Calculated properties

SG4 gives WPtNi2 (I-4m2) a volume of 12.7 A^3/atom.
PET-OMat-S (machine-learned potential) predicts that In₄Al₂P₃As₃ (P3m1, trigonal) (at 4 GPa) has a volume of 24.4 A^3/atom.